DFT results

Task: estimate the optB86b-vdW result for cubic HfAuCu<sub>4</sub> (space group #216) (P = 4 GPa).
Answer: electronic density of states near the Fermi level (within about 0.2 eV) 0.511 states/eV per atom

Task: estimate the r2SCAN+rVV10 result for rhombohedral cobalt hexafluorozirconate (space group #148) (P = 3 GPa).
Answer: largest local spin magnetic moment μ<sub>spin</sub> 2.692 μB

Q: What does DFT-LDA give for orthorhombic Mo<sub>3</sub>Ag (space group #65)?
A: The E<sub>f</sub> is 0.2 eV/atom.

Task: estimate the GGA-PBEsol result for Ba2Ag2IBr5 (space group Cm).
Answer: E<sub>f</sub> -1.5 eV/atom

Q: What does GW (G0W0@r2SCAN) give for BaGeAs2O8 (space group C2/m) (-3% biaxial strain in the (001) plane)?
A: The calculated minimum vertical band gap is 6.140 eV.

Task: estimate the GGA-PBEsol result for orthorhombic CsRbHgGeSe<sub>4</sub> (space group #23).
Answer: cell volume per atom 30 A^3/atom

Task: estimate the HSE06 hybrid DFT result for monoclinic CaInO<sub>2</sub>I (space group #12).
Answer: mean first-shell distance at the I site 3.306 Å

Task: estimate the r2SCAN+D3(BJ) result for Nb2CSe2 (space group C2/m).
Answer: unit-cell parameter a 5.753 Å, lattice parameter b 3.320 Å, lattice constant c 9.267 Å, crystal density 6.825 g/cc, average nearest-neighbor distance 2.391 Å and mean nearest-neighbour (NN) distance of niobium for a coordination number of 3 2.241 Å

Q: What does GGA-PBEsol give for tetragonal TiNi<sub>4</sub> (space group #87)?
A: The single-crystal elastic constant C33 is 275.1 GPa, the single-crystal elastic constant C44 is 114.8 GPa, the Poisson's ratio from the Hill-averaged bulk and shear moduli is 0.338, the polycrystalline P-wave velocity is 6.149 km s⁻¹, the aggregate shear-wave velocity V<sub>S</sub> is 3.046 km s⁻¹ and the Debye temperature from elastic constants is 455.2 K.

Q: What does MS-B86bl give for trigonal TiMo<sub>2</sub>Se<sub>6</sub> (space group #156)?
A: The electronic density of states near the Fermi level (within about 0.2 eV) is 0.140 states/eV per atom.

Q: What does r2SCAN meta-GGA give for orthorhombic CaCo<sub>2</sub>SiSb (space group #42)?
A: The cell volume per atom is 17 A^3/atom.

Q: What does PET-MAD-S 1.6 (machine-learned potential) give for monoclinic Ca<sub>4</sub>Mg<sub>2</sub>SbAsBi<sub>2</sub> (space group #8)?
A: The E<sub>f</sub> is -1.0 eV/atom.